According to r²SCAN+rVV10, monoclinic GeAsP in No. 4 has a volume of 22.5 Å3/atom. According to r2SCAN, orthorhombic Zn<sub>3</sub>Sr in No. 63 has a σ<sub>abs</sub>/V for a small spherical nanoparticle in water at λ = 400–700 nm of 19 μm²/μm³ and a σ<sub>abs</sub>/V for a small spherical nanoparticle in water at λ = 700–1350 nm of 5.8 μm²/μm³.